DFT results

crystal  case  theory  shortest distance from the molecule's Al to the surface's W [Å]  Al height of the precursor above the pristine layer's top heavy atom [Å]
bare W(110)  triethylaluminium adsorbed on a full inhibitor layer of aniline (bound by aniline → C6H6N* + ½ H2; 2.7 per nm²), less one molecule per cell,, 1.48 nm² cell  r2SCAN+rVV10  2.79  -0.1